Computed values

GGA-PBEsol run on Cu4AgRh (R-3m) finished: cell volume per atom = 15.3 Å3/atom
r²SCAN run on Pd3Nb2Se8 (Pbam), -2% biaxial strain in the (001) plane finished: conduction-band effective mass = 0.53 m_0
MEAM (force field) run on CoNi3Fe3Mn (Pmm2), 6 GPa finished: cell volume per atom = 11.1 Å3/atom
WC run on NiFeB2 (Pmc21) (remark: doubtful: it includes the strain energy of another functional's geometry) finished: ΔEf = -0.37 eV/atom